Computed values

Crystal & Symmetry & System & Functional & Remark & Result \\
\hline
Zn(C2H5)F* → ZnF* + C2H5* on Rh(111) & - & - & harmonic transition-state theory on rev-vdW-DF2 & this method missed its lab check on barriers; the saddle is mainly another motion than the bond's breaking & log10 of the forward rate constant in s⁻¹ (200 °C) 9.9; log10 of the forward rate constant in s⁻¹ (300 °C) 10.3; log10 of the forward rate constant in s⁻¹ (400 °C) 10.6; log10 of the backward rate constant in s⁻¹ (300 °C, per site at unit coverages) 4.8; log10 of the reaction probability per collision from the gas (300 °C) 0.0 \\
HfF4(100) with a single HfF4 unit added & - & reaction Hf(acac)* + F* + Sn(acac)2(g) → Hf(acac)2* + SnF(acac)(g) at the added Hf atom (originally bonded to 6 F), surface area of 1.52 nm² per cell & ωB97M-V//r2SCAN+rVV10 & not checked against measurements & reaction energy of the ligand's uptake -0.81 eV \\
diamond cubic Si & Fd-3m & Pt on Si's site next to interstitial F, charge 0, C1 but nearly Cs symmetry & RPBE at r2SCAN's lattice & - & bond length F-Si (the shortest at the defect, 64-site cell, one k-point) 1.739 Å \\
bixbyite In2O3 & Ia-3, #206 & magnesium-on-indium substitution, charge +1, spin 1, on the In site with 6 O at a mean 2.19 Å, about C1 symmetry, nucleus: In with 6 O at 2.12 to 2.32 Å, 4.28 Å from the atom with the most spin & DD-PBE0 on HSE06 geometries & a lower, rearranged state exists; the isotropic part lacks core polarization & isotropic ¹¹⁵In hyperfine coupling a -61.6 MHz; axial ¹¹⁵In hyperfine coupling b (A∥ = a + 2b) 1.71 MHz \\
YNiP (yttrium nickel phosphide) & P6_3/mmc, #194 & after r2SCAN structural relaxation & r2SCAN+SOC & - & mean Fermi velocity 4.38 ×10⁵ m/s \\
aqueous cleavage of the Ge-O bond of GeH(GeH3)2-OH (a cluster model of germanium) by HF2⁻ & - & 1 M etchant, 3 more waters treated explicitly, associative channel & ωB97M-V/C-PCM//B3LYP-D4 & this method missed its lab check; the change with temperature is unreliable & log10 of the Eyring rate per bond in s⁻¹ (80 °C, 1 mol/L of etchant) 3.2 \\
amorphous InGaZnO_x (In/Ga/Zn molar ratio 1/2/1) & - & O atom (neighbours Ga at 1.85 Å (which has 4 O), Ga at 1.87 Å (4 O), In at 2.14 Å (5 O)), pristine, quenched model 1, 1 eV broadening, energies calibrated against the measured ZnO peak & LAK with a full core hole on r2SCAN geometries & not checked against measurements; a learned potential made the glass & peak cross-section of the O K-edge absorption (the only peak) 1.52 Mb \\
fluorinated rutile TiO2(110), with 5.2 terminal F and 5.2 bridging F per nm² & - & etch step *TiF2 + HCl(g) → *TiF2-Cl + H (on 1 O) (HCl splitting its H-Cl bond), at a site where one Ti atom starts bonded to O at 1.86, O at 1.90, O at 1.90, O at 2.02, F at 1.97, F at 1.97 Å, 1.15 nm² cell & r2SCAN+rVV10 & a surface atom is also pulled from its site; sensitive to the slab's thickness; the surface is metastable, as it has a lower form & length of the new Ti-Cl bond in the product 2.17 Å \\
O vacancy occupied by two H in amorphous In-Ga-Zn oxide with In:Ga:Zn = 10:1:1 & - & average over sites & HSE06 (relaxed in HSE06) & a learned potential made the glass; not checked against measurements; in r2SCAN it would probably ionise first at some sites; a larger cell would probably lower r2SCAN's barrier at most sites & lowest single-hop barrier (charge 0, from two H on metals to one H on metal and a hydroxyl) 1.46 eV \\
2H-AlN & - & boron-on-aluminum substitution, lowest-energy configuration for each charge state & hybrid DFT (HSE06) & not checked against measurements & lowest principal value of the elastic dipole (positive if it expands the crystal) (charge 0) -14.1 eV; middle principal value of the elastic dipole (positive if it expands the crystal) (charge 0) -14.1 eV; highest principal value of the elastic dipole (positive if it expands the crystal) (charge 0) -12.7 eV \\
InGaZnO4 (amorphous, bare surface) & - & C atom (bonded to H, 2 C and Ru; one of 8 alike) of intact adsorbed Ru(EtCp)2, surface concentration Γ = 0.86 nm⁻² & r2SCAN+rVV10 & one small patch, and a learned potential made the glass; a bond of the surface opens & bond length C-H 1.08 Å; shortest bond length C-C 1.42 Å; longest bond length C-C 1.43 Å; bond length C-Ru 2.21 Å; height above the adsorbate-free surface's top heavy atom 1.8 Å \\
gas-phase dissociative ionization e⁻ + AlMe3(py) → AlMe2(py) + CH3⁺ + 2 e⁻ & - & py: pyridine & B2GP-PLYP-D3(BJ)//ωB97X-D3(BJ) & not checked against measurements & thermochemical threshold energy at 0 K 12.95 eV \\
gaseous 2,2,6,6-tetramethyl-3,5-heptanedione (enol) (Hthd) & - & O atom (bonded to C; accepting an H bond from O), free gas-phase molecule & r2SCAN on r2SCAN+rVV10 geometries & - & Bader charge of O (ground state) -1.18 e; Bader charge of O (with the core hole, counting its charge) -0.70 e \\
hydroxylated monoclinic ZrO2(-111), with 4.5 bridging OH per nm² & - & bis(ethylcyclopentadienyl)ruthenium adsorbed on a full inhibitor layer of butanal (bound by butanal + H* → C4H9O*; 3.0 per nm²), 1.33 nm² cell & ωB97M-V//r2SCAN+rVV10 & not checked against measurements & molecular adsorption energy (negative if bound) -0.86 eV \\
clean (110)-oriented RuAl surface & - & surface Ru atom (bonded to 6 Al and 4 Ru, and to Cl of the adsorbate; 0.1 Å above the adsorbate-free surface's top heavy atom; one of 3 alike) beside intact adsorbed MoOCl4, surface concentration Γ = 1.00 nm⁻² & r2SCAN+rVV10 & at best metastable, as a reacted form is lower & shortest bond length Ru-Al 2.53 Å; longest bond length Ru-Al 2.66 Å; shortest bond length Ru-Ru 2.91 Å; longest bond length Ru-Ru 3.06 Å; bond length Ru-Cl (to the adsorbate) 2.43 Å \\
surface reaction Mo(CH2CHCH2)4* + O* ⟶ Mo(CH2CHCH2)3* + CH2CH(CH2)O* on the Mo(110) slab & - & - & harmonic transition-state theory on RPBE//rev-vdW-DF2 & only an estimate, as no saddle converged & log10 of the forward rate constant in s⁻¹ (200 °C, per site at unit coverages) -15.5; log10 of the forward rate constant in s⁻¹ (300 °C, per site at unit coverages) -10.8; log10 of the forward rate constant in s⁻¹ (400 °C, per site at unit coverages) -7.5; log10 of the backward rate constant in s⁻¹ (300 °C, per site at unit coverages) -23.9 \\
surface reaction SiIN(C(CH3)(NCH3))(CH3)(ads) → Me-amd(ads) + SiI(ads) on IrSi(011) (Si termination, b < a < c) & - & Me-amd: N,N'-dimethylacetamidinate & harmonic transition-state theory on RPBE//rev-vdW-DF2 & - & log10 of the forward rate constant in s⁻¹ (200 °C) 3.9; log10 of the forward rate constant in s⁻¹ (300 °C) 5.5; log10 of the forward rate constant in s⁻¹ (400 °C) 6.7 \\
amorphous SiO2 with 4.1 OH per nm² & - & reaction O-H* + Ru(dmpd)2 → O-Ru(dmpd)* + Hdmpd (Ru(dmpd)2 = bis(2,4-dimethylpentadienyl)ruthenium) at a full inhibitor layer of (dimethylamino)trimethylsilane (bound by SiMe3(NMe2) + H* → SiC3H9* + C2H7N; 2.8 per nm²), 1.45 nm² cell & optB88-vdW//r2SCAN+rVV10 & not checked against measurements; from a constrained structure, not a true saddle; one patch of a glass that a learned potential made; the slab has a lower form & transition-state energy (relative to the separated reactants) 2.37 eV; activation barrier (from the adsorbed state) 3.22 eV; shift of the transition-state energy by the inhibitor (inhibited less uninhibited surface, each at its best site) 2.64 eV \\
gas-phase negative ion formation via e⁻ + GeHI3 → GeHI2⁻ + I & - & - & CCSD(T)//ωB97X-D3(BJ) & not checked against measurements & thermochemical threshold energy at 0 K -0.75 eV \\
the reaction Ru(cymene)(chd)(g) + 16 O2(g) → Ru(s) + 16 CO2(g) + 11 H2(g) & - & chd: 1,3-cyclohexadiene, cymene: p-cymene & CCSD(T) with measured sublimation enthalpies & - & reaction enthalpy at 298 K -66.79 eV \\
a-InZnO (In:Zn = 1:1) & - & O atom (bonded to 1 In and 3 Zn; 3.27 Å from the defect) at an O vacancy (charge 0; the missing O was bonded to 1 In and 3 Zn; nearest metals Zn at 1.4 Å, Zn at 1.8 Å, Zn at 1.9 Å, In at 2.3 Å and Zn at 3.0 Å) & DFT (r2SCAN) & not checked against measurements; a learned potential made the glass; with the core hole its sign may differ & initial-state O 1s binding-energy shift (relative to its element's mean in the defect-free film) -0.02 eV; initial-state O 1s binding-energy shift (relative to the same atom without the defect) 0.12 eV \\
alpha-Al2O3 & R-3c, #167 & aluminum monovacancy, lowest-energy configuration for each charge state & hybrid DFT (HSE06) & not checked against measurements & relaxation volume (charge -1, Fermi level at the valence band top) 4.8 Å³; relaxation volume (charge -1, Fermi level at the conduction band bottom) -3.4 Å³ \\
1,3-dimethylimidazol-2-ylidene adsorbed on TiN(111), with a full layer of O in the places of the next N, and H on one O in three & - & molecular adsorption, coverage 1.08 nm⁻² & vdW-DF2 & the search probably missed a loosely bound state; an idealized termination; at best metastable, as a reacted form is lower in r2SCAN+rVV10; a bond of the surface opens & shortest bond from adsorbate C to surface O 1.27 Å \\
W at the Σ5 (210)[001] symmetric tilt grain boundary in fcc Cu & - & boundary loaded with 1.17 solute atoms per nm² & DFT-PBEsol & the same calculation in r2SCAN missed its lab check & segregation energy from its most stable site in bulk Cu (negative if bound) (most stable site) -0.34 eV \\
MoP (molybdenum phosphide) & P-6m2, #187 & suspended (0001)-oriented film, 0.48 nm in thickness,, 3 atomic layers thick, Mo-terminated top and bottom, current in the [11-20] direction at 300 K & DFT (r2SCAN) & not checked against measurements & ballistic conductance per width (Fermi level shifted by -0.2 eV) 8.16 G₀/nm; ballistic conductance per width (Fermi level shifted by -0.1 eV) 7.43 G₀/nm; ballistic conductance per width (Fermi level shifted by +0.1 eV) 7.73 G₀/nm; ballistic conductance per width (Fermi level shifted by +0.2 eV) 8.13 G₀/nm \\
isolated Ne⁰–P⁰ atom pair & - & lowest electronic state found, positive when P carries the partial positive charge & scalar-relativistic r2SCAN & - & dipole moment (0.8 Å apart) -4.42 D; dipole moment (0.9 Å apart) -4.59 D; dipole moment (1 Å apart) -4.57 D; dipole moment (1.1 Å apart) -4.39 D; dipole moment (1.2 Å apart) -4.11 D; dipole moment (1.3 Å apart) -3.76 D \\
tetragonal GeO2 & - & fluorine interstitial & r2SCAN with HSE06 band edges & a lower state may be missing & zero phonon line (hole capture at charge -1) 2.04 eV; relaxation energy (hole capture at charge -1) 1.31 eV; mean phonon energy (hole capture at charge -1) 21 meV; lower bound on the Huang Rhys factor (hole capture at charge -1) 61.5; classical barrier to nonradiative capture (hole capture at charge -1) 0.10 eV; emission width at 300 K (hole capture at charge -1) 0.63 eV \\
isolated K⁰–Ta⁰ atom pair & - & ΔE = E_pair − ΣE_atom, lowest electronic state identified & scalar-relativistic Hartree-Fock & not checked against measurements & interaction energy (0.7 Å apart) 602.6 eV; interaction energy (0.8 Å apart) 369.3 eV; interaction energy (0.9 Å apart) 232.2 eV \\
anatase TiO2 co-doped with 1 Dy and 1 Ta on Ti sites per 8 formula units & - & lowest-energy configuration in the search, zero-stress geometry, symmetry P1, a ≤ b along the parent anatase axes, single-domain crystal at constant strain, 0 K & DFT-PBEsol & the same calculation in r2SCAN+rVV10 missed its lab check; functionals disagree on whether it's polar; seems to include a switch that may be irreversible; the cell is polar, so this may be a frozen ferroelectric's response & permittivity between fields of ±1 MV/cm (along b) 104; polarization induced by 1 MV/cm (along b, in the stiffer sense) 4.84 μC/cm²; energy density stored at 1 MV/cm (along b, in the stiffer sense) 2.37 J/cm³; polarization induced by 1 MV/cm (along b, in the softer sense) 13.37 μC/cm²; energy density stored at 1 MV/cm (along b, in the softer sense) 2.47 J/cm³ \\
decomposition of adsorbed Al(N(CH3)2)Cl to surface-bound Al(N(CH3)2) and an adsorbed chlorine atom on the Al/Ni-terminated (110) surface of NiAl & - & - & RPBE//rev-vdW-DF2 & - & activation barrier from the adsorbed reactant 0.82 eV \\
a-HfOF2 & - & ligand transfer F* + Hhfac → hfac* + HF, which hands hfac to a top Hf atom (originally bonded to 6 F), surface area of 1.39 nm² per cell & transition-state theory on r2SCAN+rVV10 & this method missed its lab check on barriers; a higher saddle may lie on the way; one site of one small amorphous model; the barrier may be largely the molecule's release from another site; the products lie above the transition state & log10 of the rate constant of crossing the barrier in s⁻¹ (from the adsorbed state, 150 °C) -3.1; log10 of the rate constant of crossing the barrier in s⁻¹ (from the adsorbed state, 250 °C) -0.1; log10 of the rate constant of crossing the barrier in s⁻¹ (from the adsorbed state, 350 °C) 1.9 \\
monoclinic HfO2 & P2_1/c, #14 & gold-on-hafnium substitution, charge 0, spin 1/2, about C1 symmetry, nucleus: Hf with 7 O at 2.07 to 2.16 Å, 2.07 Å from the atom with the most spin & PBEsol on HSE06 geometries & this charge is never the stable one & net spin on the atom (in its Voronoi cell) -0.013 electrons \\